Formula	Symmetry	System	Functional	Surface energy per unit area [J/m^2]
ScTi₄In₅(110) surface	P4/mmm, no. 123	8.5 Å film	r²SCAN	1.13